Computed values

DFT-r2SCAN gives Zn3BeTe4 (I-42m, No. 121) a shear modulus of 29 GPa and a Young's modulus of 73 GPa. DFT-r2SCAN predicts that 6H-Ba3FeRu2O9 has a shear modulus of 67 GPa and a Young's modulus of 171 GPa. DFT-PBEsol predicts that Sc4TiN5 (Immm, No. 71) has a shear modulus of 179 GPa and a Young's modulus of 426 GPa. r2SCAN+rVV10 gives Cd(SH)Br (P63mc, No. 186) a shear modulus of 9 GPa and a Young's modulus of 24 GPa. DFT-r2SCAN gives TlZnF3 (Pm-3m, No. 221) a shear modulus of 35 GPa and a Young's modulus of 92 GPa. DFT-r2SCAN predicts that Ba3Nb16O23 (Cmmm, No. 65) has a shear modulus of 107 GPa and a Young's modulus of 272 GPa. DFT-r2SCAN gives Mg2CdSe3 (Cmc21, No. 36) a shear modulus of 16 GPa and a Young's modulus of 44 GPa. DFT-r2SCAN predicts that Co3InSn2 (P6/mmm) has a shear modulus of 66 GPa and a Young's modulus of 164 GPa. DFT-r2SCAN gives GdZnGa (P63/mmc, No. 194) a shear modulus of 55 GPa and a Young's modulus of 133 GPa. DFT-r2SCAN predicts that Nd2Mo3O12 (C2/c) has a shear modulus of 33 GPa and a Young's modulus of 84 GPa. r2SCAN+rVV10 gives Zr5Ga2C3 (R-3m) a shear modulus of 107 GPa and a Young's modulus of 258 GPa. DFT-r2SCAN gives Dy5Co2Ru (I4/mcm, No. 140) a shear modulus of 21 GPa and a Young's modulus of 58 GPa. DFT-r2SCAN gives Cu2SnTe3 (Imm2, No. 44) a shear modulus of 23 GPa and a Young's modulus of 60 GPa. DFT-r2SCAN gives Ta2GeC (P63/mmc) a shear modulus of 114 GPa and a Young's modulus of 293 GPa. DFT-r2SCAN gives PtGa (P63/mmc) a shear modulus of 45 GPa and a Young's modulus of 123 GPa. r2SCAN+rVV10 gives Ag2CdSiTeSe3 (Cm, No. 8) a shear modulus of 13 GPa and a Young's modulus of 37 GPa.